Calculated properties

At the HSE06 on r²SCAN geometries level, an H atom (neighbours Zn at 1.53 Å (which has 4 O); nearest O at 2.62 and 2.73 Å) at an O vacancy holding two H (charge 0; as two H on metals; the missing O was bonded to 2 In and 1 Ga; nearest metals Ga at 1.9 Å, In at 2.0 Å, In at 2.5 Å, Zn at 3.1 Å and Ga at 3.4 Å) in non-crystalline InGaZnO₄ formed by cooling at 3 kelvin per picosecond (remark: such values missed their lab check, which had only other elements; a learned potential made the glass) shows a quadrupolar coupling C_Q(²H) of 0.077 MHz and an electric field gradient asymmetry parameter of 0.06.